Simulation summary

| formula | symmetry | system | theory | remark | work function φ [eV] |
|---|---|---|---|---|---|
| Hf4NbC2N3 | Cm | (010) surface, 6.8 Å film | r2SCAN+D3(BJ) | - | 2.54 |
| TiRu2Pt2Al3 | P4mm | (110) surface, 6.5 Å film | HSE06 | - | 4.71 |
| AuPt2Hf | P4/mmm | (110)-oriented surface, thickness t = 4.9 Å | HSE06 | doubtful | 4.55 |
| Ca5Pt2 | C2/c | (001) surface, 3.7 Å film | r2SCAN+SOC | - | 2.76 |